Calculated properties

Compound	Symmetry	Method	Result
Si3PH9	#14	r2SCAN+rVV10	electrons per atom (filled shells, Si 3p) 2.5; band centre from the valence band top (filled shells, Si 3p) -2.87 eV; electrons per atom (filled shells, P 3p) 3.7; band centre from the valence band top (filled shells, P 3p) -1.67 eV; electrons per atom (filled shells, H 1s) 1.1; band centre from the valence band top (filled shells, H 1s) -3.65 eV
BaPt3Ge2	#12	r²SCAN	electrons per atom (filled shells, Ba 5p) 5.9; band centre from the Fermi level (filled shells, Ba 5p) -13.07 eV; electrons per atom (filled shells, Pt 5d) 9.1; band centre from the Fermi level (filled shells, Pt 5d) -3.41 eV; electrons per atom (filled shells, Ge 4s) 1.6; band centre from the Fermi level (filled shells, Ge 4s) -8.95 eV
WMnCo2	P4/mmm	r²SCAN	electrons per atom (filled shells, W 5d) 5.1; band centre from the Fermi level (filled shells, W 5d) -3.18 eV; electrons per atom (filled shells, Mn 3d) 5.6; band centre from the Fermi level (filled shells, Mn 3d) -2.76 eV; electrons per atom (filled shells, Co 3d) 7.7; band centre from the Fermi level (filled shells, Co 3d) -2.77 eV
K4CeAc3O8	#166	r2SCAN+U	electrons per atom (filled shells, K 3p) 5.9; band centre from the valence band top (filled shells, K 3p) -15.20 eV; electrons per atom (filled shells, Ce 5d) 1.2; band centre from the valence band top (filled shells, Ce 5d) -3.99 eV; electrons per atom (filled shells, Ce 4f) 1.2; band centre from the valence band top (filled shells, Ce 4f) -0.36 eV
Rh5PdZn6	Cmmm	r²SCAN	electrons per atom (filled shells, Rh 4d) 8.7; band centre from the Fermi level (filled shells, Rh 4d) -1.91 eV; electrons per atom (filled shells, Pd 4d) 9.5; band centre from the Fermi level (filled shells, Pd 4d) -3.01 eV; electrons per atom (filled shells, Zn 3d) 10; band centre from the Fermi level (filled shells, Zn 3d) -6.76 eV
CsFe(SeO4)2	#164	r2SCAN+U	electrons per atom (filled shells, Cs 5p) 6.0; band centre from the valence band top (filled shells, Cs 5p) -5.13 eV; electrons per atom (filled shells, Fe 3d) 5.6; band centre from the valence band top (filled shells, Fe 3d) -5.81 eV; electrons per atom (filled shells, Se 4p) 1.4; band centre from the valence band top (filled shells, Se 4p) -5.27 eV
CeCuAl	#189	r²SCAN	electrons per atom (filled shells, Ce 5d) 2.5; band centre from the Fermi level (filled shells, Ce 5d) -2.15 eV; electrons per atom (filled shells, Ce 4f) 1.1; band centre from the Fermi level (filled shells, Ce 4f) -0.31 eV; electrons per atom (filled shells, Cu 3d) 9.6; band centre from the Fermi level (filled shells, Cu 3d) -3.54 eV
Ca2HoSbO6	#146	r²SCAN	electrons per atom (filled shells, O 2p) 5.1; band centre from the valence band top (filled shells, O 2p) -1.49 eV
Ra2ZnF6	I4/mmm	r²SCAN	electrons per atom (filled shells, Zn 3d) 9.9; band centre from the valence band top (filled shells, Zn 3d) -3.23 eV; electrons per atom (filled shells, F 2p) 5.8; band centre from the valence band top (filled shells, F 2p) -2.04 eV
Ta6PtSn	#200	r²SCAN	electrons per atom (filled shells, Ta 5d) 4.1; band centre from the Fermi level (filled shells, Ta 5d) -2.32 eV; electrons per atom (filled shells, Pt 5d) 8.7; band centre from the Fermi level (filled shells, Pt 5d) -4.41 eV; electrons per atom (filled shells, Sn 5s) 1.2; band centre from the Fermi level (filled shells, Sn 5s) -9.04 eV
Sr3AuIn	#12	r²SCAN	electrons per atom (filled shells, Au 5d) 9.9; band centre from the Fermi level (filled shells, Au 5d) -4.67 eV; electrons per atom (filled shells, In 5s) 1.6; band centre from the Fermi level (filled shells, In 5s) -5.15 eV; electrons per atom (filled shells, In 5p) 3.1; band centre from the Fermi level (filled shells, In 5p) -1.10 eV
Rb2K2OCl2	I4/mmm	r2SCAN+rVV10	electrons per atom (filled shells, Cl 3p) 5.8; band centre from the valence band top (filled shells, Cl 3p) -4.36 eV
LaAu2Ge2	#139	r²SCAN	electrons per atom (filled shells, Ge 4s) 1.4; band centre from the Fermi level (filled shells, Ge 4s) -9.11 eV; electrons per atom (filled shells, Ge 4p) 3.0; band centre from the Fermi level (filled shells, Ge 4p) -3.71 eV
Cs2KU2Si4O14	#10	r2SCAN+U	electrons per atom (filled shells, Cs 5p) 5.9; band centre from the valence band top (filled shells, Cs 5p) -8.96 eV; electrons per atom (filled shells, K 3p) 6.0; band centre from the valence band top (filled shells, K 3p) -13.63 eV; electrons per atom (filled shells, U 6d) 1.5; band centre from the valence band top (filled shells, U 6d) -5.17 eV
C5H13ClN2O2	#4	r2SCAN+rVV10	electrons per atom (filled shells, N 2p) 3.9; band centre from the valence band top (filled shells, N 2p) -6.92 eV; electrons per atom (filled shells, Cl 3p) 5.7; band centre from the valence band top (filled shells, Cl 3p) -0.39 eV
V4Mo3Sn	#123	r²SCAN	electrons per atom (filled shells, Sn 5p) 3.1; band centre from the Fermi level (filled shells, Sn 5p) -3.81 eV
Y2Au7Al12	#147	r²SCAN	electrons per atom (filled shells, Y 4d) 2.1; band centre from the Fermi level (filled shells, Y 4d) -2.71 eV; electrons per atom (filled shells, Au 5d) 9.5; band centre from the Fermi level (filled shells, Au 5d) -6.12 eV; electrons per atom (filled shells, Al 3p) 2.3; band centre from the Fermi level (filled shells, Al 3p) -4.00 eV
K4AmO4	C2/m	r²SCAN	electrons per atom (filled shells, K 3p) 5.9; band centre from the valence band top (filled shells, K 3p) -14.52 eV; electrons per atom (filled shells, Am 6d) 1.4; band centre from the valence band top (filled shells, Am 6d) -3.32 eV; electrons per atom (filled shells, Am 5f) 5.9; band centre from the valence band top (filled shells, Am 5f) -1.59 eV
MnCrTe4	#10	r2SCAN+rVV10	electrons per atom (filled shells, Mn 3d) 5.5; band centre from the Fermi level (filled shells, Mn 3d) -3.34 eV; electrons per atom (filled shells, Cr 3d) 4.9; band centre from the Fermi level (filled shells, Cr 3d) -2.01 eV; electrons per atom (filled shells, Te 5s) 1.9; band centre from the Fermi level (filled shells, Te 5s) -11.13 eV
BaAg2InGe	Imm2	r²SCAN	electrons per atom (filled shells, In 5p) 2.4; band centre from the Fermi level (filled shells, In 5p) -2.82 eV; electrons per atom (filled shells, Ge 4s) 1.5; band centre from the Fermi level (filled shells, Ge 4s) -8.39 eV; electrons per atom (filled shells, Ge 4p) 3.4; band centre from the Fermi level (filled shells, Ge 4p) -2.47 eV
Nb6PtGa	I4/mmm	r²SCAN	electrons per atom (filled shells, Nb 4d) 4.2; band centre from the Fermi level (filled shells, Nb 4d) -1.97 eV; electrons per atom (filled shells, Pt 5d) 8.8; band centre from the Fermi level (filled shells, Pt 5d) -3.92 eV; electrons per atom (filled shells, Ga 4s) 1.1; band centre from the Fermi level (filled shells, Ga 4s) -6.86 eV
RuSbTe	#4	r²SCAN	electrons per atom (filled shells, Ru 4d) 7.5; band centre from the valence band top (filled shells, Ru 4d) -2.09 eV; electrons per atom (filled shells, Sb 5s) 1.7; band centre from the valence band top (filled shells, Sb 5s) -9.12 eV; electrons per atom (filled shells, Sb 5p) 3.2; band centre from the valence band top (filled shells, Sb 5p) -2.95 eV
YNi3Sn2	#189	r²SCAN	electrons per atom (filled shells, Sn 5p) 3.1; band centre from the Fermi level (filled shells, Sn 5p) -3.50 eV
Bi2CuUS6	#146	r2SCAN+rVV10	electrons per atom (filled shells, U 5f) 2.8; band centre from the valence band top (filled shells, U 5f) -0.82 eV; electrons per atom (filled shells, S 3p) 4.6; band centre from the valence band top (filled shells, S 3p) -2.45 eV
CeU4O10	#166	r2SCAN+U	electrons per atom (filled shells, U 5f) 2.7; band centre from the Fermi level (filled shells, U 5f) -1.58 eV; electrons per atom (filled shells, O 2p) 4.7; band centre from the Fermi level (filled shells, O 2p) -4.29 eV
RbCoTeO6	P312	r2SCAN+U	electrons per atom (filled shells, Te 5p) 1.2; band centre from the valence band top (filled shells, Te 5p) -4.86 eV; electrons per atom (filled shells, O 2p) 4.9; band centre from the valence band top (filled shells, O 2p) -2.23 eV
EuYb2SbBr3	#123	r2SCAN+rVV10	electrons per atom (filled shells, Br 4p) 5.3; band centre from the Fermi level (filled shells, Br 4p) -5.50 eV
BaPt2Zn3	C2/m	r²SCAN	electrons per atom (filled shells, Ba 5p) 6.0; band centre from the Fermi level (filled shells, Ba 5p) -13.67 eV; electrons per atom (filled shells, Pt 5d) 9.4; band centre from the Fermi level (filled shells, Pt 5d) -3.17 eV; electrons per atom (filled shells, Zn 3d) 10; band centre from the Fermi level (filled shells, Zn 3d) -7.40 eV
Sc4Pd2In5	#10	r²SCAN	electrons per atom (filled shells, In 5p) 2.3; band centre from the Fermi level (filled shells, In 5p) -2.67 eV
Sb16Se3	R-3m	r2SCAN+rVV10	electrons per atom (filled shells, Sb 5s) 1.8; band centre from the Fermi level (filled shells, Sb 5s) -9.40 eV; electrons per atom (filled shells, Sb 5p) 3.1; band centre from the Fermi level (filled shells, Sb 5p) -3.54 eV; electrons per atom (filled shells, Se 4p) 4.4; band centre from the Fermi level (filled shells, Se 4p) -3.61 eV
Ba2Ag3Zn4In	#115	r²SCAN	electrons per atom (filled shells, In 5s) 1.6; band centre from the Fermi level (filled shells, In 5s) -5.37 eV; electrons per atom (filled shells, In 5p) 3.2; band centre from the Fermi level (filled shells, In 5p) -2.20 eV
Cs3Al2H9	P63/mmc	r²SCAN	electrons per atom (filled shells, Cs 5p) 6.0; band centre from the valence band top (filled shells, Cs 5p) -7.60 eV; electrons per atom (filled shells, Al 3p) 2.0; band centre from the valence band top (filled shells, Al 3p) -2.62 eV; electrons per atom (filled shells, H 1s) 1.3; band centre from the valence band top (filled shells, H 1s) -1.73 eV